Calculated properties

With HISS+SOC, we obtain for the (001) surface of BaMgO2 in Pnma (6.0 Å film) (remark: doubtful: it includes the strain energy of another functional's geometry) a surface energy of 0.9 J/m². Calculations on the (11-20) surface of Mg2Cd3S3Te2 in R3m (8.5 Å film) with WC (remark: doubtful: it includes the strain energy of another functional's geometry) yield a surface energy of 0.4 J/m². Calculations on La5P4S(001) surface in I4/mmm, tetragonal (14.9 Å film) with DFT-PBEsol yield a surface energy of 0.7 J/m². With r²SCAN+SOC, we obtain for Pt3Mg(111) surface in Pm-3m, cubic (9.0 Å film) a surface energy of 1.6 J/m². Calculations on GaAuAg2F6(010) surface in C2/m, monoclinic (12.8 Å film) with DFT-r2SCAN yield a surface energy of 0.3 J/m². With DFT-HSE06, we obtain for BiSrO2Br(010) surface in P21/m, monoclinic (4.2 Å film) a surface energy of 0.4 J/m². With DFT-HSE06, we obtain for the (100) surface of Ni7As2Te in I4/mmm (3.8 Å film) (remark: doubtful: it includes the strain energy of another functional's geometry) a surface energy of 1.2 J/m². Calculations on In2AsSb(010) surface in C2/m, monoclinic (10.1 Å film) with DFT-HSE06 (remark: doubtful: it includes the strain energy of another functional's geometry) yield a surface energy of 0.3 J/m². Calculations on the (110) surface of Mg3HfNi4 in P4/mmm (8.7 Å film) with HISS (remark: doubtful: it includes the strain energy of another functional's geometry) yield a surface energy of 1.4 J/m². Calculations on CuCaSb(11-20) surface in P63/mmc, hexagonal (8.8 Å film) with r²SCAN+SOC yield a surface energy of 0.9 J/m². Calculations on the (010) surface of Pd3Sb2 in Ibam (10.9 Å film) with MACE-MPA-0 (machine-learned potential) yield a surface energy of 0.4 J/m². With DFT (LDA), we obtain for the (100) surface of In2PSb in C2 (17.5 Å film) (remark: doubtful: it includes the strain energy of another functional's geometry) a surface energy of 0.6 J/m². With PET-OMAD-S (machine-learned potential), we obtain for the (100) surface of CaIrSn3 in I4mm (4.7 Å film) a surface energy of 0.7 J/m². With SevenNet-0 (machine-learned potential), we obtain for Al5WTi6(010) surface in Cmmm, orthorhombic (6.2 Å film) a surface energy of 1.7 J/m². With HSEsol, we obtain for NiScMg(110) surface in P4/mmm, tetragonal (9.0 Å film) (remark: doubtful: it includes the strain energy of another functional's geometry) a surface energy of 1.3 J/m². Calculations on Zn2Rh3Mo(101) surface in P4/mmm, tetragonal (8.2 Å film) with DFT-PBEsol yield a surface energy of 2.4 J/m².